r2SCAN+rVV10 run on otherwise uncovered AlN(10-10), reaction Al(CH3)2* → AlCH3* + CH3* (decomposition of an adsorbed fragment; the group's CH3 moves to a surface Al atom that is three or more bonds from its site, and its Al atom bonds to a surface N atom that is two bonds from its site) at two bonded surface atoms (Al-H and N-Al(CH3)2), A_cell = 1.23 nm² finished: length of the newly formed C–Al bond in the product = 1.97 Å, length of the newly formed Al–N bond in the product = 2.00 Å
r2SCAN+rVV10 run on fluorinated α-Al2O3(0001) with 15.3×10¹⁴ F/cm², ligand transfer F* + Al(C2H5)3 → C2H5* + AlF(C2H5)2, which hands C2H5 to a top Al atom (originally bonded to 3 O and 3 F), 1.37 nm² slab cell (remark: a surface atom is also pulled from its site; the product has a lower form) finished: length of the newly formed C-Al bond in the product = 1.91 Å